Calculated properties

PBEsol + Boltzmann transport with a constant relaxation time predicts that the platinum cadmium phosphide Pt5CdP (#123) (structure optimized with r2SCAN) (remark: the same calculation in r2SCAN missed its lab check on Hall coefficients for a constant mean free path; a component's sign depends on the scattering that is assumed) has an ordinary weak-field Hall coefficient at 295 K (negative if electron-like) (field along a) of 3.87 ×10⁻¹⁰ m³/C, an ordinary weak-field Hall coefficient at 295 K (negative if electron-like) (field along c) of -0.191 ×10⁻¹⁰ m³/C and an ordinary weak-field Hall coefficient at 295 K (negative if electron-like) (averaged over directions) of 2.51 ×10⁻¹⁰ m³/C.
PBE0-D3(BJ)//ωB97X-D3(BJ) gives the gas-phase dissociative ionization e⁻ + SnF4(py) → SnF4⁺ + pyridine + 2 e⁻ (py: pyridine) (remark: not checked against measurements) a thermochemical threshold energy at 0 K of 15.12 eV.